Compound  Symmetry  Case  Functional  Remark  Surface formation energy [J m⁻²]
(001) monoclinic Nb2FeO6 surface  C2/m, monoclinic  d_slab = 17.9 Å  PET-OMat-S (machine-learned potential)  -  0.76
(100) tetragonal NiMgSi surface  P4/nmm, tetragonal  d_slab = 7.7 Å  r2SCAN+rVV10  -  1.47
(010) orthorhombic AlNi5 surface  Pmmn, orthorhombic  d_slab = 11.1 Å  DFT (PBEsol)  -  2.76
(100) tetragonal Ga3Ti2 surface  P4/m, tetragonal  d_slab = 9.3 Å  r2SCAN meta-GGA  -  1.66
LaZnAsN  P63mc  (11-20) surface, 10.0 Å film  r2SCAN+SOC  doubtful: it includes the strain energy of another functional's geometry  0.77
(100) tetragonal EuC2 surface  I4/mmm, tetragonal  d_slab = 7.6 Å  DFT (PBEsol)  -  1.08
Be6NiZn  R-3m  (11-20) surface, 5.5 Å film  HSE06 hybrid DFT  doubtful: it includes the strain energy of another functional's geometry  1.79
(11-20) trigonal Ni2CoTi2Si4 surface  P3m1, trigonal  d_slab = 5.8 Å  DFT (PBEsol)  -  2.22
Ti6MoCu  I4/mmm  (100) surface, 4.3 Å film  DFT (PBEsol)  -  1.94
Y6Rh5Pd  Cmmm  (010) surface, 14.4 Å film  PET-OMat-S (machine-learned potential)  -  1.15
(0001) trigonal WTa2 surface  P-3m1, trigonal  d_slab = 8.5 Å  optB88-vdW  doubtful: it includes the strain energy of another functional's geometry  2.95
(0001) rhombohedral PbCdO3 surface  R-3, rhombohedral  d_slab = 10.0 Å  DFT-LDA  doubtful: it includes the strain energy of another functional's geometry  0.71